{"formula": "Zr4VWN6", "sg": "No. 12", "xc": "LDA", "remark": "not the ground state; doubtful: it includes the strain energy of another functional's geometry", "energy of mixing from Zr2VN3 and Zr2WN3 in the Immm structure [meV/atom]": -12.66}